DFT results

barium aluminum oxide (C2, No. 5), uniaxially strained by -3.6% along [001] by PBEsol → static dielectric constant ε0 11.3
Zn2CdHgS4 (P-42m) by Stillinger-Weber (force field) → Hill shear modulus 27.61 GPa, E_Hill 73.84 GPa, maximum phonon frequency at Γ (simulation cell) 445.5 cm-1, E_mix (ref. Cd3HgS4 and Zn3HgS4, both P-43m) 11.39 meV per atom, Poisson's ratio (Voigt–Reuss–Hill average) 0.337, polycrystalline P-wave velocity 4.590 km/s